DFT results

Within r²SCAN+rVV10, orthorhombic Cs2 Cu1 Pa1 S4 [Fddd, no. 70] (remark: the crystal is unstable) is found to have an energy change ΔE on losing sulfur as a solid of -2.96 eV per S atom. sulvanite Cu3VS4 was studied in r²SCAN, where its energy change ΔE on losing sulfur as a solid equals 1.01 eV per S atom and its relative mass loss Δm/m0 for the first S removal step equals 23.1 %. ZrP2S6 [P42/m] was studied in r²SCAN, where its energy change ΔE on losing sulfur as a solid equals 0.45 eV per S atom and its relative mass loss Δm/m0 for the first S removal step equals 37.1 %. KScS2 [R-3m] was studied in r²SCAN+rVV10, where its energy change ΔE on losing sulfur as a solid equals 3.90 eV per S atom and its relative mass loss Δm/m0 for the first S removal step equals 21.6 %.